{"compound": "tetragonal LaNiZnGe2", "space_group": "I-4m2", "method": "GGA-PBEsol", "ρ(300 K) [μΩ·cm]": 24.2}
{"compound": "tetragonal Cu5InTe", "space_group": "P4/mmm", "system": "on the lattice of Ni5InTe", "method": "r²SCAN", "ρ(300 K) [μΩ·cm]": 11.1}